Simulation summary

At the DFT-r2SCAN level, Cd5ZnS5Se (space group P2) (-3% uniaxial strain along [001]) shows a cell volume per atom of 24.7 Å^3/atom.
At the DFT (LDA) level, In$_2$AlAsSb$_2$ (space group I$\bar{4}$m2) shows a cell volume per atom of 29.8 Å^3/atom.
At the DFT-r2SCAN level, rock-salt LaS (space group Fm-3m) shows a density of states within about 0.2 eV of the Fermi energy of 0.523 states/eV per atom and an average electron speed at the Fermi level of 7.574 10⁵ m/s.
At the revPBE level, ZrTi$_2$VO$_8$ (space group Cmm2) (remark: doubtful: it includes the strain energy of another functional's geometry) shows a ΔE$_f$ of -2.90 eV/atom.
At the GFN1-xTB (tight binding) level, nevskite (BiSe) (-0.8% biaxial strain in the (0001) plane) shows a strain energy of 0.803 meV atom⁻¹ and an average in-plane stress (σ$_{xx}$ + σ$_{yy}$)/2 (tensile > 0) of -0.592 GPa.
According to GFN1-xTB (tight binding), GeSi$_3$ (space group P3m1) (-1.2% biaxial strain in the (0001) plane) has a min. optical phonon freq. at Γ (imag. as negative) of 75.21 cm⁻¹.
According to DFT-PBE, Pd2GeSi (space group Pmc21) has a cell volume per atom of 15.8 Å^3/atom.
According to DFT-r2SCAN, RbAlPBr (space group Cc) (+1.5% biaxial strain in the (100) plane, other dimensions held) has an electron effective mass of 0.31 m₀.